First-principles data

Compound  Symmetry  Theory  Resistivity times mean free path along worst axis [×10⁻¹⁶ Ω m²]
Sc4PdCu3  #123  DFT-r2SCAN  10.9
Mg6Pt5Ag  #10  DFT-r2SCAN  18.3